Computed values

formula  space group  case  method  remark  top optical phonon [cm-1]
tetragonal AgIn2AsS2  I-4m2  under 1 GPa  SevenNet-0 (machine-learned potential)  without LO-TO splitting  265
rock-salt TiC  -  uniaxial [111] strain of -1%  DFT-LDA  without LO-TO splitting  564
rhombohedral Mo2Cr3Fe  R-3m  uniaxial [11-20] strain of -3%  r2SCAN meta-GGA  without LO-TO splitting  393
Y2CN2O2  P63/mmc  +2.25% uniaxial strain along [0001], other dimensions held  r2SCAN meta-GGA  without LO-TO splitting  2204